r2SCAN+rVV10 gives ZrW2(100) deposited on TiP2S6(100) (remark: this method failed a lab check: work of separation) a work of interfacial separation of 3.90 J/m2.
r2SCAN+rVV10 with HSE06 band edges predicts that a vertical GeH/ZrNBr heterostructure of monolayers has a ΔEc (GeH relative to ZrNBr) of 1.26 eV.